transition-state theory on optB88-vdW//r2SCAN+rVV10 run on amorphous HfO₂ surface with an OH density of 6.7 nm⁻², reaction [C5HF6O2]* + HfCl4 → Cl* + [C5HF6O2]HfCl3* at a full inhibitor layer of hexafluoroacetylacetone (enol) (bound by Hhfac + OH* → C5HO2F6* + H2O; 2.5 per nm²), less one molecule per cell,, 1.19 nm² supercell, gas pressure 10 Pa (remark: not checked against measurements; a lower path may exist; from a constrained structure, not a true saddle; in the adsorbed product the ligand only bridges to the surface; one patch of a glass that a learned potential made; the product can fall back, so it assumes a further step that takes 1 s; the reference layer relaxed to a lower form; the top may be a constrained point on the way into the layer; the top of the way in, as none of the reaction's own was located; with estimated vibrations) finished: log10(net TOF / s⁻¹) at 150 °C, without competing reactions = -3.9, log10(net TOF / s⁻¹) at 250 °C, without competing reactions = -3.3, log10(net TOF / s⁻¹) at 350 °C, without competing reactions = -4.5
transition-state theory on rev-vdW-DF2//r2SCAN+rVV10 run on clean (100) surface of TiN, reaction [C4H9S]* + SiH3(NSi2H6) → NSi2H6* + [C4H9S]SiH3 at a full inhibitor layer of butanethiol (bound by BuSH → C4H9S* + ½ H2; 5.6 per nm²), 1.78 nm² supercell, gas pressure 10 Pa (remark: not checked against measurements; from a constrained structure, not a true saddle; the reference layer relaxed to a lower form; with estimated vibrations) finished: Arrhenius parameter Ea for the rate constant from the adsorbed state at 250 °C = 4.67 eV, log10 of the rate constant from the adsorbed state in s⁻¹ at 250 °C = -36.5, log10 of the fraction of impinging molecules that react at 250 °C = -50.7
transition-state theory on r2SCAN+rVV10 run on amorphous SiO₂ surface with an OH density of 4.1 nm⁻², H2 adsorbed on a full inhibitor layer of CF3COOH (bound by CF3COOH + OH* → C2O2F3* + H2O; 3.4 per nm²), A = 1.45 nm² per cell (remark: this method missed its lab check on layers' densities and losses; one patch of a glass that a learned potential made; the slab has a lower form) finished: Arrhenius activation energy of molecular desorption at 250 °C = 0.01 eV, log10(A_des / s⁻¹) for molecular desorption at 250 °C = 12.7, log10 of the rate coefficient for molecular desorption in s⁻¹ at 150 °C = 12.6, log10 of the rate coefficient for molecular desorption in s⁻¹ at 250 °C = 12.6, log10 of the rate coefficient for molecular desorption in s⁻¹ at 350 °C = 12.6, log10 of the rate coefficient for molecular desorption in s⁻¹ at 450 °C = 12.6
r2SCAN+rVV10 run on W(110) (clean surface), reaction [C4H9S]* + W(CO)6 → [C4H9S]W(CO)5* + CO at a full inhibitor layer of butanethiol (bound by BuSH → C4H9S* + ½ H2; 6.1 per nm²), less one molecule per cell,, A = 1.48 nm² per cell (remark: not checked against measurements; the reference layer relaxed to a lower form) finished: overall reaction energy, separated reactants to separated products = -0.24 eV